r2SCAN meta-GGA run on tungsten monophosphide in P6_3/mmc, P = 2.5 GPa, initial structure: wurtzite (remark: doubtful: it includes the strain energy of another functional's geometry) finished: ΔH relative to the WC structure type = 748.7 meV/atom